- Hf3V2In (space group Cmmm): PBEsol magnetic moment per atom 0.5 μB/atom
- V2Mn (space group I4/mmm), -0.5% biaxial strain in the (110) plane: MS-B86bl density of states within about 0.2 eV of the Fermi energy 0.483 states/eV per atom, mean Fermi speed 5.037 10⁵ m/s, strain energy 0.895 meV per atom, direction-averaged in-plane stress σ_ip (positive for tension) -2.362 GPa
- K3ScCl6 (space group R-3): HSE06 average volume per atom 31 Å³/atom
- In2Al2P3As (space group Pmm2): HSE06 calculated E_g^dir 1.888 eV
- Ca2Au2SeTeF2 (space group P4mm), same cell size and shape as Ca2Ag2SeTeF2: LDA calculated band gap E_g 0.4 eV
- NbFeCoSi (space group F-43m): r2SCAN elastic stiffness coefficient c12 186.4 GPa, elastic stiffness coefficient c44 111.9 GPa, largest local spin magnetic moment μ_spin 1.250 Bohr magnetons, Hill-averaged Poisson ratio 0.324, aggregate compressional wave velocity V_P 6.750 km/s, polycrystalline transverse sound velocity 3.446 km/s
- ZrIrGa5 (space group P4/mmm): HSE06 average volume per atom 17 Å³/atom
- HfMoWC2 (space group R3m): HSEsol calculated band gap E_g 0.0 eV
- WAu4 (space group R-3m): EAM (force field) Hill-averaged shear modulus G_H 30.72 GPa, polycrystalline Young's modulus (Hill) 86.81 GPa, elastic stiffness coefficient c11 230.8 GPa, elastic stiffness coefficient c12 150.2 GPa, elastic stiffness coefficient c13 129.2 GPa, elastic stiffness coefficient c33 222.2 GPa
- half-Heusler TaIrGe, same cell size and shape as TaIrSi: r2SCAN average nearest-neighbour interatomic distance 2.562 Å, avg. NN distance at the Ge site (4 neighbors) 2.562 Å
- InAl2NSb2 (space group Imm2): PBEsol (remark: without LO-TO splitting) maximum zone-center phonon frequency (no LO-TO splitting) 728 cm^-1
- PbAt2 (space group P6_3mc), under uniaxial strain of +1.2% in the [11-20] direction: LDA average volume per atom 42 Å³/atom
- HgGa2SnAs4 (space group I-42m): r2SCAN crystallographic density D_x 6.174 g/cm^3, average nearest-neighbour interatomic distance 2.518 Å, lattice parameter a 5.883 Å, lattice constant c 11.79 Å, avg. NN distance at the Hg site (4 neighbors) 2.620 Å
- YRuZnSi2 (space group I-4m2): r2SCAN density of states within about 0.2 eV of the Fermi energy 0.642 states/eV per atom, Drude ħω_p (rms average over x, y and z) 3.757 eV, ω_p (basal plane) 3.490 eV, Drude ħω_p (c-axis component) 4.241 eV, bulk resistivity × MFP, directional mean 13.51 10⁻¹⁶ Ω m², ρ_0λ within the basal plane 14.42 10⁻¹⁶ Ω m²
- MgCdPb2P4 (space group I-4): r2SCAN (remark: without LO-TO splitting) maximum zone-center phonon frequency (no LO-TO splitting) 355 cm^-1
- TiSi4C5 (space group I-4m2): r2SCAN elastic stiffness coefficient c33 372.8 GPa, elastic stiffness coefficient c44 102.9 GPa, Hill-averaged Poisson ratio 0.261, aggregate compressional wave velocity V_P 10.53 km/s, polycrystalline transverse sound velocity 5.983 km/s, Debye temperature derived from elastic moduli 893.6 K